Computed values

1. AlB3Sb3As in Pm: HSE06 hybrid DFT volume per atom 19.2 Å³ per atom
2. antiperovskite CuCo3N: HSE12 (remark: without LO-TO splitting) highest phonon wavenumber at q = 0 (without LO–TO splitting) 689 1/cm
3. orthorhombic VNbTaN3 in Amm2, No. 38: PET-OMAD-S (machine-learned potential) lowest optical phonon frequency at Γ (imaginary shown as negative) 152.0 1/cm
4. orthorhombic CuZnPt2Ba4Sb4 in Imm2, No. 44, under uniaxial strain of -3% in the [001] direction: r²SCAN+D3(BJ)-ATM electronic density of states near the Fermi level (within about 0.4 eV) 0.229 states/eV per atom, strain-induced change in total energy 8.086 meV/atom, tension-positive uniaxial stress -2.937 GPa